First-principles data

1. ordered Sn₀.₄Si₀.₄Ge₀.₂ in R3m: PET-OMat-S (machine-learned potential) G_VRH 33.51 GPa, E_Hill 83.11 GPa, elastic tensor component C11 102.0 GPa, elastic tensor component C12 31.42 GPa, elastic tensor component C13 25.26 GPa, elastic tensor component C33 111.8 GPa
2. Ga1 Mg6 Zn1 in I4/mmm: SevenNet-0 (machine-learned potential) G_VRH 8.15 GPa, E_Hill 22.92 GPa, elastic tensor component C11 55.97 GPa, elastic tensor component C12 28.37 GPa, elastic tensor component C13 38.21 GPa, elastic tensor component C33 43.79 GPa
3. As1 Bi3 Ca2 Sr2 Zn2 in Cm: DFT (PBEsol) G_VRH 25.23 GPa, E_Hill 62.31 GPa, highest phonon frequency at q = 0 for the cell used in the calculation 232.9 1/cm, mixing energy relative to SrCaZnAs₂ and SrCaZnBi₂ in the Cmc21 structure 8.944 meV per atom, Hill-averaged Poisson ratio 0.235, longitudinal acoustic velocity (polycrystalline average) 3.401 km/s
4. La2 Ni1 Pd1 Sb2 in P-6m2: PET-OMat-S (machine-learned potential) G_VRH 29.06 GPa, E_Hill 77.48 GPa, elastic tensor component C11 136.8 GPa, elastic tensor component C12 85.38 GPa, elastic tensor component C13 54.27 GPa, elastic tensor component C33 81.05 GPa
5. Bi1 Ca2 Mg1 N1 in P4/mmm: optPBE-vdW G_VRH 48.06 GPa, E_Hill 113.8 GPa, elastic tensor component C11 118.4 GPa, elastic tensor component C12 17.16 GPa, elastic tensor component C13 38.96 GPa, elastic tensor component C33 115.5 GPa
6. Al2 As5 B2 In1 in Cm: PET-MAD-S 1.6 (machine-learned potential) G_VRH 54.05 GPa, E_Hill 132.6 GPa, highest phonon frequency at q = 0 for the cell used in the calculation 595.2 1/cm, mixing energy relative to Al₃B₂As₅ and In₃B₂As₅ in the Imm2 structure 7.063 meV per atom, Hill-averaged Poisson ratio 0.227, HV (empirical estimate) 8.162 GPa
7. Fe3Se4 in Fd-3m: r2SCAN meta-GGA (remark: not the ground state; doubtful) G_VRH 22.00 GPa, E_Hill 59.72 GPa, elastic tensor component C11 92.49 GPa, elastic tensor component C12 58.52 GPa, elastic tensor component C44 26.15 GPa, Hill-averaged Poisson ratio 0.357
8. Hg7 Se2 Te5 in R3m: Stillinger-Weber (force field) G_VRH 15.35 GPa, E_Hill 41.33 GPa, elastic tensor component C11 67.32 GPa, elastic tensor component C12 34.79 GPa, elastic tensor component C13 32.09 GPa, elastic tensor component C33 69.48 GPa
9. Al2 N3 Sc1 in Imm2: PET-OMAD-S (machine-learned potential) G_VRH 70.29 GPa, E_Hill 185.9 GPa, Hill-averaged Poisson ratio 0.323, longitudinal acoustic velocity (polycrystalline average) 8.942 km/s, polycrystalline transverse sound velocity 4.577 km/s, θD from elastic constants 673.9 K
10. C1 O1 Sc6 Zn2 in Fm-3m: HSEsol G_VRH 89.21 GPa, E_Hill 210.4 GPa, highest phonon frequency at q = 0 for the cell used in the calculation 584.8 1/cm, Hill-averaged Poisson ratio 0.179, longitudinal acoustic velocity (polycrystalline average) 7.364 km/s, polycrystalline transverse sound velocity 4.604 km/s
11. Au10SnGe in P-1: PET-OMAD-S (machine-learned potential) G_VRH 8.22 GPa, E_Hill 24.16 GPa, highest phonon frequency at q = 0 for the cell used in the calculation 137.9 1/cm, mixing energy relative to Au₅Ge and Au₅Sn in the C2/m structure 0.747 meV per atom, Hill-averaged Poisson ratio 0.470, longitudinal acoustic velocity (polycrystalline average) 2.899 km/s
12. Cu4 In1 Sn1 in F-43m: PET-OMat-S (machine-learned potential) G_VRH 28.78 GPa, E_Hill 77.98 GPa, elastic tensor component C11 115.9 GPa, elastic tensor component C12 76.21 GPa, elastic tensor component C44 36.95 GPa, Hill-averaged Poisson ratio 0.355